{"formula": "LaCoGeSi2", "sg": "I4mm", "xc": "DFT (r2SCAN)", "mean atomic volume [Å3/atom]": 17.3}
{"formula": "DyTi2O5", "sg": "Pbam", "xc": "DFT (r2SCAN)", "mean atomic volume [Å3/atom]": 11.5}
{"formula": "Li2CoIO6", "sg": "R-3", "case": "nonmagnetic calculation", "xc": "r²SCAN+U", "mean atomic volume [Å3/atom]": 9.3}
{"formula": "NaHfSeS", "sg": "R-3m", "xc": "r²SCAN+rVV10", "mean atomic volume [Å3/atom]": 20.4}
{"formula": "Li2Ga3SbO8", "sg": "R-3m", "xc": "DFT (r2SCAN)", "mean atomic volume [Å3/atom]": 10.5}
{"formula": "Ni3HgSnS2", "sg": "R-3m", "xc": "DFT (r2SCAN)", "mean atomic volume [Å3/atom]": 16.2}
{"formula": "L12 HfAl3", "xc": "DFT (r2SCAN)", "mean atomic volume [Å3/atom]": 16.8}
{"formula": "Na2LiRhH6", "sg": "P-3m1", "xc": "r²SCAN+rVV10", "mean atomic volume [Å3/atom]": 11.3}
{"formula": "VMoP2", "sg": "P-6m2", "xc": "DFT (r2SCAN)", "mean atomic volume [Å3/atom]": 13.8}
{"formula": "SrRh2BP", "sg": "I4mm", "xc": "r²SCAN+rVV10", "mean atomic volume [Å3/atom]": 16.8}
{"formula": "KNa2Nb2O2(PO4)3", "sg": "Cc", "xc": "DFT (r2SCAN)", "mean atomic volume [Å3/atom]": 12.9}
{"formula": "Cs2RbCu3P2", "sg": "R-3m", "xc": "DFT (r2SCAN)", "mean atomic volume [Å3/atom]": 28.3}
{"formula": "Li2Ca3Ge2Te6", "sg": "R-3m", "xc": "r²SCAN+rVV10", "mean atomic volume [Å3/atom]": 28.2}
{"formula": "Li2BeZnAs2", "sg": "P-4m2", "xc": "DFT (r2SCAN)", "mean atomic volume [Å3/atom]": 16.0}
{"formula": "CsNbOF4", "sg": "P4", "xc": "r²SCAN+rVV10", "mean atomic volume [Å3/atom]": 18.7}
{"formula": "Na2Ta2O5", "sg": "P42/mmc", "xc": "DFT (r2SCAN)", "mean atomic volume [Å3/atom]": 13.5}